Calculated properties

HSE06 run on RbVN2 (Fd-3m), on the lattice of CsVN2 finished: calculated direct gap E_g,dir = 1.248 eV
HSE06+D3(BJ) run on HfSn4S4Se6 (P3m1, trigonal), ε_biax = +2% in the (0001) plane, all other strains zero finished: calculated E_gap = 1.38 eV
PBEsol run on ordered CuGaSe0.5Te1.5 (Fmm2, orthorhombic) (remark: doubtful: it relaxed to a cell whose proportions differ from the given one's by over 8%) finished: average volume per atom = 25.5 Å3/atom
SCAN+rVV10 run on Ti4AuAl3 (P4/mmm, tetragonal) finished: electronic density of states near the Fermi level (within about 0.2 eV) = 0.824 states/eV per atom